Computed values

| crystal | space group | method | electronic dielectric permittivity εel (r2SCAN meta-GGA) | expt. |
|---|---|---|---|---|
| 3C-silicon carbide | F-43m | DFT-r2SCAN | 6.52 | electronic permittivity 6.52 (3C) |
| monoclinic BaSrMgWN4 | P21/m | DFT-r2SCAN | 5.29 | - |
| monoclinic InV3O9 | C2/m | DFT-r2SCAN | 5.41 | - |
| tetragonal GaAlSb2 | P-4m2 | DFT-r2SCAN | 12.25 | - |